Relaxed structures from a DFT study of the etch step (*N)3Si(OH) + H2O(g) + H2O(g) → (*N)2Si(OH)2 + *NH + H2O(g) (H2O breaking the Si-N back bond, with a second H2O as the proton's relay) on β-Si3N4(10-10) with 4.5 NH2 and 4.5 NH per nm²

They can include metastable forms, forms that only their symmetry keeps from distorting, and reference structures, such as a clean host or a free molecule. Many lattices were held, and may come from another functional. Learned potentials proposed many of the starting structures, and made any amorphous part.

A slab (31 H, 53 N, 2 O and 36 Si atoms), relaxed in r2SCAN+rVV10 with the first 48 atoms held:
122
Lattice="11.5584 0 0 -1.5723 11.451 0 0 0 22.5" pbc="T T F"
H 10.957 0.417 6
H 8.768 2.325 6
H 6.58 4.234 6
H 4.391 6.142 6
H 2.203 8.051 6
H 0.014 9.96 6
H 4.838 0.961 7.159
H 2.649 2.869 7.159
H 0.461 4.778 7.159
H 9.831 6.686 7.159
H 7.642 8.595 7.159
H 5.454 10.504 7.159
Si 10.872 0.317 7.477
Si 8.683 2.225 7.477
Si 6.495 4.134 7.477
Si 4.306 6.042 7.477
Si 2.118 7.951 7.477
Si -0.071 9.859 7.477
N 5.232 0.477 7.955
N 9.247 0.663 7.975
N 3.044 2.386 7.955
N 7.058 2.571 7.975
N 0.855 4.294 7.955
N 4.87 4.48 7.975
N 10.225 6.203 7.955
N 2.681 6.388 7.975
N 8.037 8.111 7.955
N 0.493 8.297 7.975
N 5.848 10.02 7.955
N 9.863 10.205 7.975
N 0.355 1.511 8.179
N 9.725 3.42 8.179
N 7.536 5.328 8.179
N 5.348 7.237 8.179
N 3.159 9.145 8.179
N 0.971 11.054 8.179
Si 1.998 1.187 8.629
Si -0.191 3.095 8.629
Si 9.18 5.003 8.629
Si 6.991 6.912 8.629
Si 4.803 8.82 8.629
Si 2.614 10.729 8.629
Si 6.138 1.516 8.997
Si 3.95 3.425 8.997
Si 1.761 5.333 8.997
Si -0.427 7.242 8.997
Si 8.943 9.15 8.997
Si 6.754 11.059 8.997
N 7.26 0.604 9.935
N 5.069 2.515 9.939
N 2.876 4.421 9.943
N 0.683 6.322 9.932
N 10.05 8.229 9.937
N 7.872 10.143 9.943
N 2.115 1.254 10.364
N -0.068 3.163 10.366
N 9.299 5.082 10.37
N 7.094 6.988 10.366
N 4.91 8.897 10.367
N 2.738 10.814 10.359
Si 3.279 0.39 11.312
Si 1.067 2.262 11.323
Si 10.422 4.159 11.32
Si 8.215 6.073 11.32
Si 6.044 7.997 11.332
Si 3.887 9.925 11.318
Si 0.807 6.436 11.647
Si 7.41 0.766 11.652
Si 5.221 2.675 11.658
Si 3.018 4.577 11.664
Si 10.145 8.347 11.656
Si 8.015 10.292 11.665
N 9.048 0.425 12.113
N 6.857 2.341 12.123
N 4.652 4.25 12.131
N 2.456 6.166 12.122
N 0.184 7.956 12.115
N 9.665 9.952 12.137
N 4.178 1.484 12.277
N 1.973 3.36 12.306
N -0.201 5.205 12.319
N 9.096 7.152 12.324
N 6.987 9.072 12.283
N 4.804 11.017 12.255
N 0.203 1.223 12.422
N 9.551 3.132 12.413
N 7.341 5.046 12.408
N 5.147 6.985 12.43
N 3.052 8.975 12.532
N 0.887 10.871 12.51
Si 10.117 1.549 12.865
Si 7.917 3.474 12.872
Si 5.711 5.398 12.874
Si 3.498 7.334 12.877
Si -0.792 11.085 12.851
H 0.275 4.664 13.034
H 2.368 2.896 13.116
H 9.573 6.631 13.055
H 0.309 8.068 13.125
H 4.339 1.18 13.231
H 7.245 8.703 13.188
H 4.765 10.877 13.254
Si 1.923 9.876 13.488
O 1.083 8.92 14.534
O 2.731 10.953 14.475
N 10.038 1.231 14.565
N 7.842 3.189 14.577
N 5.628 5.119 14.581
N 3.357 7.029 14.58
N -0.851 10.771 14.581
H 0.251 9.432 14.774
H 9.12 1.461 14.94
H 2.415 7.138 14.941
H 9.754 10.824 14.93
H 6.928 3.429 14.956
H 4.713 5.369 14.95
H 1.255 0.011 15.105
H 10.728 1.734 15.113
H 8.545 3.69 15.11
H 6.326 5.632 15.109
H 3.978 7.58 15.162
H 3.01 10.577 15.314

A slab (31 H, 53 N, 2 O and 36 Si atoms), relaxed in r2SCAN+rVV10 with the first 48 atoms held:
122
Lattice="11.5584 0 0 -1.5723 11.451 0 0 0 22.5" pbc="T T F"
H 10.957 0.417 6
H 8.768 2.325 6
H 6.58 4.234 6
H 4.391 6.142 6
H 2.203 8.051 6
H 0.014 9.96 6
H 4.838 0.961 7.159
H 2.649 2.869 7.159
H 0.461 4.778 7.159
H 9.831 6.686 7.159
H 7.642 8.595 7.159
H 5.454 10.504 7.159
Si 10.872 0.317 7.477
Si 8.683 2.225 7.477
Si 6.495 4.134 7.477
Si 4.306 6.042 7.477
Si 2.118 7.951 7.477
Si -0.071 9.859 7.477
N 5.232 0.477 7.955
N 9.247 0.663 7.975
N 3.044 2.386 7.955
N 7.058 2.571 7.975
N 0.855 4.294 7.955
N 4.87 4.48 7.975
N 10.225 6.203 7.955
N 2.681 6.388 7.975
N 8.037 8.111 7.955
N 0.493 8.297 7.975
N 5.848 10.02 7.955
N 9.863 10.205 7.975
N 0.355 1.511 8.179
N 9.725 3.42 8.179
N 7.536 5.328 8.179
N 5.348 7.237 8.179
N 3.159 9.145 8.179
N 0.971 11.054 8.179
Si 1.998 1.187 8.629
Si -0.191 3.095 8.629
Si 9.18 5.003 8.629
Si 6.991 6.912 8.629
Si 4.803 8.82 8.629
Si 2.614 10.729 8.629
Si 6.138 1.516 8.997
Si 3.95 3.425 8.997
Si 1.761 5.333 8.997
Si -0.427 7.242 8.997
Si 8.943 9.15 8.997
Si 6.754 11.059 8.997
N 7.261 0.613 9.934
N 5.068 2.513 9.936
N 2.873 4.417 9.945
N 0.685 6.322 9.941
N 10.049 8.224 9.937
N 7.87 10.142 9.941
N 2.097 1.237 10.362
N -0.076 3.155 10.363
N 9.293 5.081 10.368
N 7.096 6.99 10.364
N 4.925 8.904 10.365
N 2.752 10.831 10.365
Si 3.244 0.366 11.32
Si 1.039 2.233 11.324
Si 10.41 4.146 11.315
Si 8.213 6.071 11.318
Si 6.046 7.991 11.325
Si 3.893 9.929 11.308
Si 7.408 0.767 11.655
Si 5.21 2.656 11.652
Si 2.997 4.546 11.665
Si 0.792 6.425 11.664
Si 10.148 8.356 11.658
Si 8.027 10.292 11.664
N 9.035 0.414 12.117
N 6.842 2.335 12.123
N 4.63 4.219 12.14
N 2.444 6.131 12.149
N 0.179 7.948 12.128
N 9.664 9.953 12.128
N 4.182 1.45 12.257
N 1.955 3.331 12.299
N -0.222 5.193 12.317
N 9.077 7.164 12.318
N 6.965 9.079 12.309
N 4.842 10.978 12.32
N 0.175 1.207 12.418
N 9.529 3.121 12.392
N 7.318 5.049 12.398
N 5.134 6.971 12.41
N 3.057 8.966 12.489
N 0.869 10.846 12.521
Si 5.682 5.384 12.848
Si 3.478 7.342 12.838
Si 10.102 1.546 12.874
Si 7.905 3.476 12.869
H 5.446 10.364 12.873
Si -0.803 11.087 12.925
H 0.217 4.669 13.066
H 9.516 6.675 13.093
H 0.336 8.141 13.121
H 7.379 8.597 13.1
H 2.269 2.904 13.162
H 4.174 1.266 13.254
Si 1.986 9.931 13.498
H 3.748 11.14 13.868
O 2.941 10.924 14.387
N 5.536 5.087 14.546
O 1.174 8.971 14.547
N 10.023 1.265 14.566
N 7.858 3.227 14.576
N 3.194 7.205 14.569
N -0.867 10.963 14.631
H 1.799 8.232 14.8
H 4.671 4.704 14.895
H 3.045 6.263 14.906
H 9.133 1.511 14.987
H 6.981 3.537 14.982
H 9.767 11.033 15.036
H 10.788 1.634 15.118
H 8.618 3.681 15.072
H -0.326 10.224 15.06
H 5.938 5.733 15.211
H 3.893 7.647 15.159

A slab (33 H, 53 N, 3 O and 36 Si atoms), relaxed in r2SCAN+rVV10 with the first 48 atoms held:
125
Lattice="11.5584 0 0 -1.5723 11.451 0 0 0 22.5" pbc="T T F"
H 10.957 0.417 6
H 8.768 2.325 6
H 6.58 4.234 6
H 4.391 6.142 6
H 2.203 8.051 6
H 0.014 9.96 6
H 4.838 0.961 7.159
H 2.649 2.869 7.159
H 0.461 4.778 7.159
H 9.831 6.686 7.159
H 7.642 8.595 7.159
H 5.454 10.504 7.159
Si 10.872 0.317 7.477
Si 8.683 2.225 7.477
Si 6.495 4.134 7.477
Si 4.306 6.042 7.477
Si 2.118 7.951 7.477
Si -0.071 9.859 7.477
N 5.232 0.477 7.955
N 9.247 0.663 7.975
N 3.044 2.386 7.955
N 7.058 2.571 7.975
N 0.855 4.294 7.955
N 4.87 4.48 7.975
N 10.225 6.203 7.955
N 2.681 6.388 7.975
N 8.037 8.111 7.955
N 0.493 8.297 7.975
N 5.848 10.02 7.955
N 9.863 10.205 7.975
N 0.355 1.511 8.179
N 9.725 3.42 8.179
N 7.536 5.328 8.179
N 5.348 7.237 8.179
N 3.159 9.145 8.179
N 0.971 11.054 8.179
Si 1.998 1.187 8.629
Si -0.191 3.095 8.629
Si 9.18 5.003 8.629
Si 6.991 6.912 8.629
Si 4.803 8.82 8.629
Si 2.614 10.729 8.629
Si 6.138 1.516 8.997
Si 3.95 3.425 8.997
Si 1.761 5.333 8.997
Si -0.427 7.242 8.997
Si 8.943 9.15 8.997
Si 6.754 11.059 8.997
N 7.258 0.603 9.94
N 5.067 2.515 9.941
N 2.876 4.42 9.943
N 0.689 6.332 9.934
N 10.058 8.233 9.942
N 7.872 10.141 9.95
N 2.116 1.252 10.366
N -0.067 3.168 10.361
N 9.304 5.094 10.362
N 7.086 6.984 10.356
N 4.905 8.891 10.362
N 2.734 10.803 10.361
Si 3.258 0.366 11.315
Si 1.056 2.256 11.32
Si 10.418 4.164 11.313
Si 8.215 6.073 11.311
Si 6.039 7.989 11.322
Si 3.887 9.917 11.314
Si 0.799 6.422 11.649
Si 7.401 0.757 11.661
Si 5.206 2.66 11.663
Si 3.011 4.559 11.666
Si 10.141 8.352 11.659
Si 8.01 10.284 11.679
N 9.032 0.413 12.141
N 6.838 2.328 12.134
N 4.642 4.236 12.141
N 2.446 6.144 12.127
N 0.182 7.944 12.159
N 9.657 9.947 12.166
N 4.162 1.458 12.291
N 1.975 3.338 12.308
N -0.194 5.189 12.316
N 9.079 7.167 12.282
N 6.951 9.08 12.283
N 4.783 11.014 12.265
N 0.175 1.22 12.395
N 9.53 3.13 12.376
N 7.333 5.045 12.386
N 5.138 6.975 12.414
N 3.056 8.952 12.521
N 0.847 10.813 12.479
Si 10.102 1.563 12.856
Si 7.906 3.475 12.859
Si 5.709 5.392 12.866
Si 3.493 7.312 12.863
Si -0.811 11.11 12.897
H 0.283 4.638 13.023
H 4.497 1.032 13.147
H 2.394 2.849 13.093
H 0.136 7.862 13.176
H 7.101 8.775 13.235
H 4.845 10.786 13.248
H 9.214 6.927 13.257
Si 1.875 9.81 13.431
O 1.032 8.853 14.531
O 2.732 10.767 14.499
N 10.044 1.328 14.569
N 7.844 3.214 14.566
N 5.667 5.141 14.578
N 3.342 6.981 14.558
N -0.832 11.076 14.621
H 9.467 8.827 14.762
H 9.123 1.553 14.94
H 6.935 3.466 14.947
H 2.432 6.697 14.891
H 4.775 5.431 14.97
H 2.16 11.395 14.957
H 9.844 11.364 15.034
H 10.724 1.891 15.072
H 8.549 3.731 15.082
H 6.403 5.636 15.073
O 9.784 7.997 15.142
H -0.815 8.108 15.106
H -0.432 10.28 15.092
H 3.803 7.586 15.226
H 1.534 8.85 15.353

A slab (33 H, 53 N, 3 O and 36 Si atoms), relaxed in r2SCAN+rVV10 with the first 48 atoms held:
125
Lattice="11.5584 0 0 -1.5723 11.451 0 0 0 22.5" pbc="T T F"
H 10.957 0.417 6
H 8.768 2.325 6
H 6.58 4.234 6
H 4.391 6.142 6
H 2.203 8.051 6
H 0.014 9.96 6
H 4.838 0.961 7.159
H 2.649 2.869 7.159
H 0.461 4.778 7.159
H 9.831 6.686 7.159
H 7.642 8.595 7.159
H 5.454 10.504 7.159
Si 10.872 0.317 7.477
Si 8.683 2.225 7.477
Si 6.495 4.134 7.477
Si 4.306 6.042 7.477
Si 2.118 7.951 7.477
Si -0.071 9.859 7.477
N 5.232 0.477 7.955
N 9.247 0.663 7.975
N 3.044 2.386 7.955
N 7.058 2.571 7.975
N 0.855 4.294 7.955
N 4.87 4.48 7.975
N 10.225 6.203 7.955
N 2.681 6.388 7.975
N 8.037 8.111 7.955
N 0.493 8.297 7.975
N 5.848 10.02 7.955
N 9.863 10.205 7.975
N 0.355 1.511 8.179
N 9.725 3.42 8.179
N 7.536 5.328 8.179
N 5.348 7.237 8.179
N 3.159 9.145 8.179
N 0.971 11.054 8.179
Si 1.998 1.187 8.629
Si -0.191 3.095 8.629
Si 9.18 5.003 8.629
Si 6.991 6.912 8.629
Si 4.803 8.82 8.629
Si 2.614 10.729 8.629
Si 6.138 1.516 8.997
Si 3.95 3.425 8.997
Si 1.761 5.333 8.997
Si -0.427 7.242 8.997
Si 8.943 9.15 8.997
Si 6.754 11.059 8.997
N 7.253 0.601 9.942
N 5.067 2.507 9.935
N 2.869 4.411 9.947
N 0.685 6.325 9.945
N 10.056 8.236 9.948
N 7.87 10.142 9.947
N 2.102 1.268 10.346
N -0.075 3.174 10.36
N 9.294 5.077 10.364
N 7.109 6.985 10.364
N 4.935 8.907 10.361
N 2.761 10.839 10.354
Si 3.243 0.366 11.288
Si 1.05 2.258 11.31
Si 10.415 4.158 11.317
Si 8.225 6.064 11.32
Si 6.039 7.973 11.315
Si 3.862 9.905 11.306
Si 7.369 0.731 11.67
Si 5.183 2.64 11.657
Si 2.992 4.532 11.674
Si 0.805 6.446 11.671
Si 10.177 8.355 11.676
Si 7.989 10.269 11.672
N 9.004 0.393 12.138
N 6.82 2.309 12.124
N 4.632 4.213 12.133
N 2.437 6.109 12.153
N 0.255 8.024 12.15
N 9.618 9.928 12.168
N 4.156 1.424 12.254
N 1.95 3.326 12.307
N -0.243 5.242 12.307
N 9.132 7.145 12.309
N 2.949 8.846 12.328
N 6.946 9.053 12.312
N 0.763 10.767 12.318
N 4.79 10.941 12.339
N 0.155 1.218 12.374
N 9.529 3.124 12.395
N 7.336 5.034 12.403
N 5.142 6.944 12.391
Si 3.503 7.283 12.838
Si 1.335 9.211 12.804
Si -0.852 11.1 12.826
Si 10.083 1.541 12.859
Si 7.892 3.448 12.855
Si 5.698 5.361 12.864
H 5.368 10.354 12.943
H 0.12 4.795 13.141
H 9.507 6.692 13.134
H 7.339 8.589 13.124
H 3.935 1.48 13.244
H 2.198 2.986 13.232
H 3.733 11.317 14.039
O 1.311 9.14 14.453
N 10.051 1.232 14.555
N 7.821 3.151 14.552
N 5.561 5.086 14.575
N 3.408 7.091 14.555
N -0.789 10.842 14.552
H 0.465 9.562 14.756
H 4.703 5.523 14.925
H 2.465 7.191 14.917
H 2.68 10.585 14.894
O 3.294 11.339 14.914
H 1.373 0.081 15.016
H 9.139 1.414 14.964
H 4.341 3.152 14.999
H 6.898 3.25 14.96
H 9.849 10.909 14.977
H 10.749 1.733 15.095
O 3.677 2.446 15.056
H 8.49 3.653 15.124
H 6.335 5.447 15.121
H 3.978 7.76 15.066
H 4.172 1.616 15.213

A slab (33 H, 53 N, 3 O and 36 Si atoms), relaxed in r2SCAN+rVV10 with the first 48 atoms held:
125
Lattice="11.5584 0 0 -1.5723 11.451 0 0 0 22.5" pbc="T T F"
H 10.957 0.417 6
H 8.768 2.325 6
H 6.58 4.234 6
H 4.391 6.142 6
H 2.203 8.051 6
H 0.014 9.96 6
H 4.838 0.961 7.159
H 2.649 2.869 7.159
H 0.461 4.778 7.159
H 9.831 6.686 7.159
H 7.642 8.595 7.159
H 5.454 10.504 7.159
Si 10.872 0.317 7.477
Si 8.683 2.225 7.477
Si 6.495 4.134 7.477
Si 4.306 6.042 7.477
Si 2.118 7.951 7.477
Si -0.071 9.859 7.477
N 5.232 0.477 7.955
N 9.247 0.663 7.975
N 3.044 2.386 7.955
N 7.058 2.571 7.975
N 0.855 4.294 7.955
N 4.87 4.48 7.975
N 10.225 6.203 7.955
N 2.681 6.388 7.975
N 8.037 8.111 7.955
N 0.493 8.297 7.975
N 5.848 10.02 7.955
N 9.863 10.205 7.975
N 0.355 1.511 8.179
N 9.725 3.42 8.179
N 7.536 5.328 8.179
N 5.348 7.237 8.179
N 3.159 9.145 8.179
N 0.971 11.054 8.179
Si 1.998 1.187 8.629
Si -0.191 3.095 8.629
Si 9.18 5.003 8.629
Si 6.991 6.912 8.629
Si 4.803 8.82 8.629
Si 2.614 10.729 8.629
Si 6.138 1.516 8.997
Si 3.95 3.425 8.997
Si 1.761 5.333 8.997
Si -0.427 7.242 8.997
Si 8.943 9.15 8.997
Si 6.754 11.059 8.997
N 7.255 0.602 9.948
N 5.066 2.511 9.949
N 2.874 4.415 9.944
N 0.684 6.324 9.939
N 10.054 8.228 9.946
N 7.867 10.138 9.946
N 2.124 1.285 10.353
N -0.072 3.18 10.363
N 9.298 5.089 10.363
N 7.093 6.984 10.356
N 4.926 8.91 10.355
N 2.744 10.826 10.352
Si 3.242 0.36 11.298
Si 1.047 2.257 11.306
Si 10.41 4.168 11.314
Si 8.217 6.072 11.311
Si 6.03 7.978 11.308
Si 3.853 9.896 11.303
Si 7.375 0.724 11.677
Si 5.192 2.636 11.679
Si 2.999 4.541 11.667
Si 0.798 6.447 11.664
Si 10.177 8.344 11.675
Si 7.987 10.249 11.672
N 2.43 6.109 12.132
N 0.261 8.021 12.134
N 9.013 0.372 12.153
N 6.828 2.302 12.156
N 4.626 4.211 12.155
N 9.622 9.918 12.154
N 4.136 1.429 12.306
N 1.948 3.332 12.313
N -0.203 5.203 12.335
N 9.146 7.128 12.277
N 2.939 8.851 12.338
N 6.939 9.046 12.303
N 0.747 10.768 12.32
N 4.752 10.968 12.301
N 0.147 1.222 12.372
N 9.512 3.124 12.372
N 7.312 5.047 12.374
N 5.118 6.955 12.372
Si 10.061 1.558 12.841
Si 3.485 7.284 12.833
Si 1.321 9.213 12.809
Si -0.876 11.1 12.825
Si 7.884 3.489 12.87
H 0.411 4.595 12.886
Si 5.687 5.387 12.859
H 2.354 2.858 13.113
H 4.478 0.987 13.151
H 7.245 8.641 13.18
H 5.061 10.553 13.171
H 9.206 6.946 13.273
H 10.383 5.314 14.062
N 3.344 7.061 14.541
O 1.223 9.147 14.452
N -0.909 10.876 14.548
N 9.854 1.439 14.551
N 7.876 3.479 14.595
N 5.626 5.194 14.573
H 0.579 9.841 14.746
H 9.202 4.731 14.905
O 9.961 5.366 14.942
H 4.714 5.452 14.945
H 2.39 7.116 14.883
H 10.037 10.162 14.933
H 9.913 0.513 14.95
H 8.237 2.613 14.985
H 6.971 3.73 14.986
H -0.497 8.132 15.017
H 10.382 2.089 15.122
H 6.326 5.737 15.068
H 3.885 7.718 15.094
H 0.732 0.229 15.155
O 10.112 8.064 15.198
H 9.963 7.096 15.285

A slab (33 H, 53 N, 3 O and 36 Si atoms), relaxed in r2SCAN+rVV10 with the first 48 atoms held:
125
Lattice="11.5584 0 0 -1.5723 11.451 0 0 0 22.5" pbc="T T F"
H 10.957 0.417 6
H 8.768 2.325 6
H 6.58 4.234 6
H 4.391 6.142 6
H 2.203 8.051 6
H 0.014 9.96 6
H 4.838 0.961 7.159
H 2.649 2.869 7.159
H 0.461 4.778 7.159
H 9.831 6.686 7.159
H 7.642 8.595 7.159
H 5.454 10.504 7.159
Si 10.872 0.317 7.477
Si 8.683 2.225 7.477
Si 6.495 4.134 7.477
Si 4.306 6.042 7.477
Si 2.118 7.951 7.477
Si -0.071 9.859 7.477
N 5.232 0.477 7.955
N 9.247 0.663 7.975
N 3.044 2.386 7.955
N 7.058 2.571 7.975
N 0.855 4.294 7.955
N 4.87 4.48 7.975
N 10.225 6.203 7.955
N 2.681 6.388 7.975
N 8.037 8.111 7.955
N 0.493 8.297 7.975
N 5.848 10.02 7.955
N 9.863 10.205 7.975
N 0.355 1.511 8.179
N 9.725 3.42 8.179
N 7.536 5.328 8.179
N 5.348 7.237 8.179
N 3.159 9.145 8.179
N 0.971 11.054 8.179
Si 1.998 1.187 8.629
Si -0.191 3.095 8.629
Si 9.18 5.003 8.629
Si 6.991 6.912 8.629
Si 4.803 8.82 8.629
Si 2.614 10.729 8.629
Si 6.138 1.516 8.997
Si 3.95 3.425 8.997
Si 1.761 5.333 8.997
Si -0.427 7.242 8.997
Si 8.943 9.15 8.997
Si 6.754 11.059 8.997
N 7.257 0.606 9.935
N 5.059 2.5 9.945
N 10.057 8.233 9.948
N 7.87 10.141 9.946
N 2.872 4.414 9.95
N 0.688 6.324 9.952
N 2.098 1.27 10.349
N -0.083 3.171 10.358
N 9.29 5.083 10.36
N 7.111 6.999 10.359
N 4.938 8.921 10.358
N 2.755 10.844 10.351
Si 3.23 0.36 11.294
Si 1.03 2.246 11.312
Si 10.403 4.153 11.312
Si 8.22 6.071 11.312
Si 6.043 7.988 11.306
Si 3.863 9.922 11.301
Si 7.388 0.735 11.656
Si 5.178 2.61 11.672
Si 2.985 4.517 11.678
Si 0.8 6.437 11.682
Si 10.177 8.351 11.677
Si 7.995 10.272 11.672
N 9.016 0.396 12.126
N 6.823 2.306 12.128
N 4.619 4.183 12.153
N 2.438 6.093 12.179
N 0.255 8.014 12.163
N 9.62 9.919 12.167
N 4.148 1.402 12.282
N 1.934 3.32 12.3
N -0.254 5.234 12.303
N 9.125 7.143 12.311
N 2.941 8.855 12.303
N 6.946 9.056 12.317
N 0.737 10.759 12.306
N 4.808 10.947 12.329
N 0.143 1.223 12.398
N 9.5 3.12 12.365
N 7.3 5.047 12.373
N 5.131 6.952 12.37
Si 7.881 3.481 12.846
Si 5.662 5.372 12.831
Si 3.489 7.306 12.811
Si 1.321 9.225 12.801
Si 10.068 1.563 12.883
H 5.393 10.342 12.909
Si -0.874 11.103 12.852
H 9.501 6.681 13.131
H 7.371 8.57 13.099
H 2.144 2.964 13.224
H 0.044 4.82 13.178
H 4.048 1.241 13.286
H 6.185 0.476 14.111
O 1.286 9.201 14.448
N 5.458 5.167 14.528
N 3.247 7.324 14.545
N 9.996 1.455 14.595
N 7.809 3.3 14.57
N -0.979 10.981 14.568
H 1.855 8.452 14.755
H 10.676 0.772 14.936
H 6.765 1.686 14.889
H 4.889 4.427 14.909
H -0.91 10.038 14.931
H 1.301 0.08 15.05
O 6.279 0.839 15.011
H 9.088 1.211 14.978
H 8.711 3.246 15.031
H 7.195 3.967 15.023
H 3.287 6.41 14.98
H 3.904 7.925 15.036
H 1.855 11.053 14.994
O 3.528 0.559 15.132
H 5.763 5.829 15.224
H 4.477 0.688 15.333

A slab (33 H, 53 N, 3 O and 36 Si atoms), relaxed in r2SCAN+rVV10 with the first 48 atoms held:
125
Lattice="11.5584 0 0 -1.5723 11.451 0 0 0 22.5" pbc="T T F"
H 10.957 0.417 6
H 8.768 2.325 6
H 6.58 4.234 6
H 4.391 6.142 6
H 2.203 8.051 6
H 0.014 9.96 6
H 4.838 0.961 7.159
H 2.649 2.869 7.159
H 0.461 4.778 7.159
H 9.831 6.686 7.159
H 7.642 8.595 7.159
H 5.454 10.504 7.159
Si 10.872 0.317 7.477
Si 8.683 2.225 7.477
Si 6.495 4.134 7.477
Si 4.306 6.042 7.477
Si 2.118 7.951 7.477
Si -0.071 9.859 7.477
N 5.232 0.477 7.955
N 9.247 0.663 7.975
N 3.044 2.386 7.955
N 7.058 2.571 7.975
N 0.855 4.294 7.955
N 4.87 4.48 7.975
N 10.225 6.203 7.955
N 2.681 6.388 7.975
N 8.037 8.111 7.955
N 0.493 8.297 7.975
N 5.848 10.02 7.955
N 9.863 10.205 7.975
N 0.355 1.511 8.179
N 9.725 3.42 8.179
N 7.536 5.328 8.179
N 5.348 7.237 8.179
N 3.159 9.145 8.179
N 0.971 11.054 8.179
Si 1.998 1.187 8.629
Si -0.191 3.095 8.629
Si 9.18 5.003 8.629
Si 6.991 6.912 8.629
Si 4.803 8.82 8.629
Si 2.614 10.729 8.629
Si 6.138 1.516 8.997
Si 3.95 3.425 8.997
Si 1.761 5.333 8.997
Si -0.427 7.242 8.997
Si 8.943 9.15 8.997
Si 6.754 11.059 8.997
N 7.255 0.601 9.949
N 5.066 2.511 9.95
N 2.874 4.415 9.943
N 0.684 6.324 9.938
N 10.054 8.227 9.946
N 7.867 10.138 9.946
N 2.124 1.285 10.354
N -0.071 3.18 10.363
N 9.297 5.089 10.363
N 7.093 6.984 10.356
N 4.925 8.909 10.355
N 2.744 10.825 10.352
Si 3.242 0.36 11.298
Si 1.048 2.257 11.307
Si 10.41 4.169 11.314
Si 8.218 6.073 11.312
Si 6.03 7.979 11.309
Si 3.854 9.896 11.304
Si 7.377 0.725 11.677
Si 5.193 2.637 11.679
Si 3 4.541 11.666
Si 0.799 6.447 11.664
Si 10.179 8.345 11.674
Si 7.989 10.25 11.671
N 2.431 6.109 12.132
N 0.263 8.022 12.133
N 9.014 0.373 12.155
N 6.829 2.303 12.158
N 4.627 4.212 12.156
N 9.624 9.919 12.152
N 4.136 1.431 12.304
N 1.948 3.333 12.313
N -0.202 5.203 12.335
N 9.149 7.129 12.276
N 2.943 8.854 12.344
N 6.942 9.046 12.301
N 0.749 10.77 12.324
N 4.753 10.969 12.299
N 0.149 1.223 12.376
N 9.514 3.126 12.374
N 7.313 5.048 12.375
N 5.119 6.957 12.375
Si 10.063 1.559 12.842
Si 3.485 7.284 12.834
Si 1.323 9.215 12.812
Si -0.875 11.1 12.826
Si 7.886 3.49 12.871
H 0.412 4.594 12.884
Si 5.688 5.388 12.86
H 2.355 2.859 13.113
H 4.462 1 13.161
H 7.237 8.648 13.184
H 5.039 10.571 13.184
H 9.207 6.949 13.273
H 10.388 5.305 14.068
N 3.336 7.055 14.54
O 1.222 9.147 14.454
N -0.912 10.869 14.548
N 9.855 1.44 14.553
N 7.878 3.481 14.595
N 5.628 5.196 14.574
H 0.573 9.838 14.746
H 9.208 4.722 14.91
H 4.719 5.466 14.944
H 2.376 7.061 14.87
H 10.035 10.152 14.927
H 9.903 0.513 14.953
H 8.239 2.615 14.985
H 6.973 3.732 14.988
O 9.973 5.35 14.951
H -0.492 8.119 15.002
H 10.384 2.088 15.126
H 6.332 5.738 15.066
H 3.835 7.739 15.101
H 0.717 0.221 15.158
O 10.12 8.049 15.197
H 9.973 7.082 15.288
